WVN2 [P3m1, No. 156], neutral Vac_W center (site 1 of 3), supercell size: 48 atoms; DFT (r2SCAN); DOS within ~0.4 eV of EF 0.375 states/eV per atom
SrAu10Zn2 [P-1], neutral Zn-on-Au antisite (site 2 of 6), 26-atom cell; DFT-PBEsol; DOS within ~0.4 eV of EF 0.290 states/eV per atom
Y3SnTe2 [C2/c], P substituting for Te (site 2 of 2), 1 in 12; DFT-PBEsol; DOS within ~0.4 eV of EF 0.306 states/eV per atom
In2ZnTi9 [P4/mmm, No. 123], neutral Zn_In center, supercell size: 24 atoms; DFT (LDA); DOS within ~0.4 eV of EF 1.296 states/eV per atom
C49 TiSi2 [Cmcm], Mo substituting for Ti, 10% Mo; MS-PBEl; DOS within ~0.4 eV of EF 0.331 states/eV per atom
Nb2TaV2C5 [C2/m, No. 12], neutral H_i center, supercell size: 30 atoms; DFT-PBEsol; DOS within ~0.4 eV of EF 0.412 states/eV per atom
BiPt28Si41 [P-6, No. 174]; hybrid DFT (HSE06); DOS within ~0.4 eV of EF 0.227 states/eV per atom
Ti5P3 [P63/mcm], neutral H interstitial, 32-atom cell; TM; DOS within ~0.4 eV of EF 0.829 states/eV per atom
HfTi5N6 [P4/mmm]; hybrid DFT (HSE06); DOS within ~0.4 eV of EF 0.326 states/eV per atom
PtIrZr4 [P4/mcc, No. 124], neutral V_Ir center, supercell size: 24 atoms; hybrid DFT (HSE06) (remark: doubtful: the average over energy may be far from the value at the Fermi level itself, and can even change the other way); DOS within ~0.4 eV of EF 0.913 states/eV per atom
GaPd5Mg [P4/mmm, No. 123], neutral V_Pd center (11-fold site), supercell size: 28 atoms; r²SCAN+D3(BJ); DOS within ~0.4 eV of EF 0.526 states/eV per atom
Pd3ScCa2As4 [P-4m2, No. 115], neutral V_Pd center (8-fold site), supercell size: 40 atoms; optB88-vdW; DOS within ~0.4 eV of EF 0.408 states/eV per atom
Cu10Sn3 [P63/m], Ga substituting for Sn, 1 in 6; DFT-PBEsol (remark: doubtful); DOS within ~0.4 eV of EF 0.227 states/eV per atom
BiRu2O6 [P-31m, No. 162]; AM05; DOS within ~0.4 eV of EF 0.768 states/eV per atom
Sc5CO5 [C2/m, No. 12], neutral Sc_i center, supercell size: 33 atoms; DFT (r2SCAN); DOS within ~0.4 eV of EF 0.238 states/eV per atom
In3Ni2 [P-3m1, No. 164]; GAM; DOS within ~0.4 eV of EF 0.349 states/eV per atom
Zr3Hf5C8 [P3m1, No. 156]; DFT-PBEsol; DOS within ~0.4 eV of EF 0.165 states/eV per atom
AlCo2Si2 [P-3m1, No. 164], Sn_Co center, 1/12 substitution; DFT-PBEsol; DOS within ~0.4 eV of EF 0.265 states/eV per atom
Ta14WMo [P4/mmm], neutral Ta vacancy (site 1 of 5), 32-atom cell; hybrid DFT (HSE06); DOS within ~0.4 eV of EF 0.934 states/eV per atom
Sn3Ge7Si6 [Cm, No. 8]; hybrid DFT (HSE06); DOS within ~0.4 eV of EF 0.022 states/eV per atom
La4AsTe7 [P-4m2, No. 115]; hybrid DFT (HSE06) (remark: doubtful); DOS within ~0.4 eV of EF 0.170 states/eV per atom
LaAu10Ag2 [P-1], neutral La interstitial, 26-atom cell; DFT (r2SCAN); DOS within ~0.4 eV of EF 0.331 states/eV per atom
Co5Rh3Ir2 [P3m1, No. 156]; DFT-PBEsol (remark: doubtful); DOS within ~0.4 eV of EF 1.198 states/eV per atom
SnZn2Sc2 [P4/mbm, No. 127], neutral Sc_Zn center, supercell size: 30 atoms; DFT-PBEsol; DOS within ~0.4 eV of EF 0.611 states/eV per atom